Simulation summary

When Zr on La's site in La3CuGeSe7 (space group P63) (in the growth that favours it most) is calculated with r2SCAN+rVV10 with HSE06 band edges, the formation energy with Fermi level at valence band top (charge +1) is -0.02 eV, the formation energy with Fermi level at valence band top (charge 0) is 1.61 eV, the formation energy with Fermi level at valence band top (charge -2) is 5.69 eV and the formation energy with Fermi level at valence band top (charge -3) is 7.06 eV. We ran r2SCAN+rVV10 with HSE06 band edges on S vacancy in BaLaAgSe2S (space group Cmcm) (in the growth that favours it most) (remark: further charges may be stable) and found that its formation energy with Fermi level at valence band top (charge +2) is 0.65 eV, its formation energy with Fermi level at valence band top (charge +1) is 1.60 eV and its formation energy with Fermi level at valence band top (charge 0) is 2.54 eV. We ran r2SCAN with HSE06 band edges on V<sub>Se</sub> in Cu<sub>2</sub>ZnSnSeS<sub>3</sub> (space group #1) (growth conditions most conducive to defect formation) (remark: further charges may be stable) and found that its formation energy with Fermi level at valence band top (charge 0) is 1.11 eV. We ran DFT (r2SCAN) on the (111) surface of Nb6Co16Si7 (space group Fm-3m) (ending in 3 Nb over 3 Co) and found that its work function is 4.53 eV.